Computed values

ZrO₂ with the monoclinic P21/c structure and 6.25% cationic substitution by Ti, film constrained in plane to the (001) net of the polar phase, biaxially strained by 0%, own lowest-energy orientation, alloy modeled by one Zr₃₀Ti₂O₆₄ SQS / r2SCAN+rVV10 / mean BEC of Ti 5.18 e / mean BEC of Zr 5.32 e / mean BEC of O -2.66 e
Ti-doped polar orthorhombic HfO₂ (Pca2₁) with Ti on 6.25% of cation sites, (111) film, biaxial strain ε = -3%, one quasi-random cation arrangement in a Hf₃₀Ti₂O₆₄ cell / r2SCAN+rVV10 / mean BEC of Ti 5.15 e / mean BEC of Hf 5.23 e / mean BEC of O -2.61 e